With HSE06 hybrid DFT, we obtain for a molecule of O₂ occupying an interstice of an amorphous InGaZnO₄ network quenched at 270 kelvin per picosecond (site: beside a void, species at charge 0: triplet O₂, metal bonds: In at 2.57 Å for one O, none for the other O) (remark: a learned potential made the glass; not checked against measurements, and a related check on crystals missed; one site in one model) a (0/2−) transition level below the conduction band of 0.52 eV, a (0/1−) acceptor level below the conduction band of 0.77 eV and a (1−/2−) double acceptor level below the conduction band of 0.27 eV.

Calculations on chromium hopping between interstitial positions in low quartz (silicon(IV) oxide) (path: the lowest for long-range travel along one line, charge +2) with r2SCAN meta-GGA (remark: not checked against measurements) yield a barrier height for migration of 0.41 eV and a migration volume (positive if pressure raises the barrier) of 4.0 Å^3.

With DD-r²SCAN, we obtain for an interstitial hydrogen atom neighboring a fluorine dopant on an oxygen site in monoclinic hafnium(IV) oxide (O site with Hf coordination number 3 and average bond distance 2.08 Å, supercell moment 1 μB for charge -1, 0 μB for charge -2, metastable atomic arrangement for charge -2) (remark: one charge is never the lowest (negative U); from an extrapolated curve; such values missed their lab check) an E_rel (q = -2, from the q = -1 geometry) of 0.71 eV and a Huang–Rhys S of the final charge state -2 after a vertical transition at the geometry of charge state -1 of 19.

Calculations on Co3 cluster on H-terminated Si(110) (one H per top Si atom) (lowest-energy motif found, surface reactions not excluded) with r²SCAN+rVV10 (remark: this method missed its lab check; it reacts with the surface, and a lower structure may well be missing; the reference is hcp Co, though this method puts fcc lower) yield an energy per atom relative to the bulk metal of 1.34 eV.